TM predicts that Mg incorporated on the Ag sublattice in AgSnBi (F-43m, no. 216) (1-in-8 replacement) (remark: doubtful: it includes the strain energy of another functional's geometry) has a substitution energy of -0.30 eV.

HSE06 gives CaMg2Au3 (P4/mmm, no. 123) a stiffness matrix element C33 of 128.6 GPa, a stiffness matrix element C44 of 37.45 GPa, a Poisson's ratio (Hill) of 0.287, a polycrystalline longitudinal elastic wave velocity vl of 3.520 km s⁻¹, a shear sound speed (polycrystalline) of 1.925 km s⁻¹ and an elastic Debye temperature θD of 236.4 K.